Q: What does r2SCAN give for cubic Na2PtH6 [Fm-3m]?
A: The formation energy is -0.44 eV per atom.